Calculated properties

| Crystal | Space group | Functional | Average volume per atom [Å³ per atom] |
|---|---|---|---|
| AcBC2N2 | P21/m | DFT-PBEsol | 13.1 |
| MgHfPd2Sb2 | I-42d | DFT (r2SCAN) | 21.1 |
| Li3Co5O10 | C2/m | r2SCAN+U | 9.0 |
| Na2Lu5Au3O10 | R-3m | DFT (r2SCAN) | 14.5 |